CrF3 (space group Fddd)
functional: r2SCAN+U
μ_0M of the weak FM component: 3.0 mT

FeIrO3 (space group R3c)
functional: r2SCAN
μ_0M of the weak FM component: 5.7 mT